First-principles data

Task: estimate the PBEsol on HSE06 geometries result for indium replacing tin complexed with indium replacing tin in cassiterite (stannic oxide) (charge 0, spin 1, about Cs symmetry, nucleus: Sn with 6 O at 2.01 to 2.18 Å, 3.96 Å from the atom with the most spin) (remark: not a gapped ground state in this method; the isotropic part lacks core polarization).
Answer: Fermi contact term of the ¹¹⁹Sn hyperfine interaction 72.2 MHz and ¹¹⁹Sn dipolar hyperfine coupling T (A∥ = a_iso + 2T) 1.56 MHz